Calculated properties

Task: estimate the transition-state theory on r2SCAN+rVV10 (no better than guessing on published processes) result for the initial uptake of bis(ethylcyclopentadienyl)ruthenium with no inhibitor on clean Ru(0001) vs. amorphous TiO2 with 4.1 OH/nm² (p_precursor = 10 Pa) (remark: this method missed its lab check on sticking probabilities; first steps on ideal surfaces, not a film's selectivity; one patch of a glass that a learned potential made; the limits are for a further step that takes 1 s or no time; this approach missed its lab check on selectivity; uptake on Ru(0001) may be too high).
Answer: lower limit of log10 of the uptake rate on Ru(0001) over that on TiO2 (150 °C) 0.0 and upper limit of log10 of the uptake rate on Ru(0001) over that on TiO2 (150 °C) 13.8